| Formula | Space group | Case | Theory | Result |
|---|---|---|---|---|
| strontium palladium fluoride (SrPdF₆) | Fm3̄m | +3% biaxial strain in the (001) plane | HSE | calculated band gap 4.42 eV |
| tantalum vanadium tungsten carbide (TaV₂W₃C₃) | P3m1 | - | WC | density of electronic states g(E) within roughly 0.2 eV on either side of the Fermi level 0.406 states/eV per atom |
| niobium nickel silicide (NbNi₃Si₄) | R3 | - | MACE-MPA-0 (machine-learned potential) | cell volume per atom 12.7 Å^3/atom |
| lanthanum yttrium oxide (La₃YO) | Pm3̄m | at 1 GPa | SCAN+rVV10 | cell volume per atom 27.0 Å^3/atom |